Task: estimate the HSE06 result for Hf₂Au₃Zn (space group P4mm).
Answer: electronic DOS in a window of about ±0.2 eV centered on the Fermi energy 0.619 states/eV per atom

Task: estimate the r2SCAN result for NbIr₃ (space group Pm3̄m) (+3% axial strain along [110] at fixed cross-section).
Answer: electronic DOS in a window of about ±0.2 eV centered on the Fermi energy 0.365 states/eV per atom, ⟨vF⟩ 6.314 10⁵ m/s, E(ε) − E(0) 24.99 meV atom⁻¹ and σ_uniaxial (tensile > 0) 17.12 GPa

Q: What does r2SCAN give for CoB (space group Pnma) (+3% biaxial strain in the (010) plane)?
A: The electronic DOS in a window of about ±0.2 eV centered on the Fermi energy is 0.322 states/eV per atom, the E(ε) − E(0) is 20.81 meV atom⁻¹ and the average in-plane stress (tensile positive) is 13.85 GPa.

Task: estimate the optPBE-vdW result for Si₃CGe₂ (space group I4̄m2) (uniaxially strained by -3.6% along [110]).
Answer: electronic DOS in a window of about ±0.2 eV centered on the Fermi energy 0.069 states/eV per atom, E(ε) − E(0) 9.463 meV atom⁻¹ and σ_uniaxial (tensile > 0) -4.554 GPa

Task: estimate the LAK result for ScHfAu₂ (space group I4/mmm) (cell parameters taken from ScHfIr₂).
Answer: electronic DOS in a window of about ±0.2 eV centered on the Fermi energy 0.799 states/eV per atom and ⟨vF⟩ 5.102 10⁵ m/s

Task: estimate the HSE06 result for Zr2Bi (space group I4/mmm).
Answer: electronic DOS in a window of about ±0.2 eV centered on the Fermi energy 0.541 states/eV per atom

Q: What does r2SCAN give for Nb₂Pt₃ (space group I4/mmm)?
A: The electronic DOS in a window of about ±0.2 eV centered on the Fermi energy is 0.528 states/eV per atom, the shear modulus (VRH average) is 107.4 GPa, the Young's modulus E in the Hill approximation is 280.9 GPa, the elastic constant C11 is 435.8 GPa, the elastic constant C12 is 100.7 GPa and the elastic constant C13 is 182.3 GPa.

Task: estimate the LDA result for Ni₃N (space group P6̄m2).
Answer: electronic DOS in a window of about ±0.2 eV centered on the Fermi energy 0.913 states/eV per atom, ⟨vF⟩ 2.032 10⁵ m/s, spin polarization near the Fermi level -32.59 % and maximum spin magnetic moment on a single atom 0.435 Bohr magnetons